First-principles data

compound & method & remark & thermochemical threshold at 0 K [eV] \\
\hline
gas-phase dissociative electron attachment e⁻ + SiMe2Cl2 → SiMe2Cl + Cl⁻ & CCSD(T)//ωB97X-D3(BJ) & not checked against measurements & 1.41 \\
dissociative electron attachment to gas-phase MnS yielding S⁻ and Mn & ωB97M-V//ωB97X-D3(BJ) & not checked against measurements & 0.59 \\